Computed values

| Crystal | Space group | Theory | Result |
|---|---|---|---|
| BeCd2O3 | Imm2 | hybrid DFT (HSE06) | volume 12.4 Å³ per atom |
| Ba3HfTi2P6 | C2/m | r²SCAN+D3(BJ)+SOC | formation energy -1.19 eV per atom |